Simulation summary

crystal	space group	case	method	remark	result
AlInGaAsP2	C2221	-	SOGGA	doubtful	average high-frequency dielectric constant 10.76; n_∞ (orientational average) 3.281
Sc2InAl2N5	R-3m	-1.2% biaxial strain in the (0001) plane	PET-MAD-S 1.6 (machine-learned potential)	-	volume per atom 10.1 Å^3/atom
tetragonal Sr2OTe	#129	cell parameters taken from Ba2OTe	HSE	-	computed direct band gap 2.869 eV
LuZnPO	R-3m	-2.4% uniaxial strain along [1-100]	HSE	-	computed direct band gap 1.649 eV
trigonal SrCa2As2	#164	-	r2SCAN+D3(BJ)-ATM	-	formation energy from the elements -1.42 eV/atom
Ga2Al3P3As2	R3m	+0.5% biaxial strain in the (0001) plane	GGA-PBEsol	doubtful	average high-frequency dielectric constant 9.970; n_∞ (orientational average) 3.158
trigonal Mo2STe3	#164	-3% isotropic strain within the (0001) plane	BEEF-vdW	without LO-TO splitting	top zone-centre optical mode 401 cm-1
W4CuAgAl6	C2/m	-	r²SCAN	-	crystallographic density D_x 9.945 g/cm^3; mean nearest-neighbour distance 2.665 Å; lattice parameter a 7.977 Å; unit-cell parameter b 7.264 Å; c lattice constant 6.462 Å; conventional-cell β 107.6 degrees
orthorhombic Pb2Sn2SSe3	#25	+1.5% axial strain in the [010] direction	r2SCAN+SOC	-	volume per atom 28.3 Å^3/atom
Sn2CrMoS8	P3m1	-	r2SCAN+rVV10	not the ground state; doubtful: differences from other cells or methods may come from unequal k-meshes, smearings or other settings; without LO-TO splitting	top zone-centre optical mode 419 cm-1
orthorhombic Au6CdAg	#65	-	PET-MAD-S 1.6 (machine-learned potential)	-	formation energy from the elements -0.09 eV/atom
La6BiPSe4	C2/m	-	r2SCAN+D4	-	near-Fermi-level density of states (DOS, window half-width ≈ 0.4 eV) 0.484 states/eV per atom